{"compound": "BiTe2", "space_group": "P4/nmm", "system": "treated as non-magnetic", "method": "r2SCAN", "enthalpy of formation [eV/atom]": -0.05}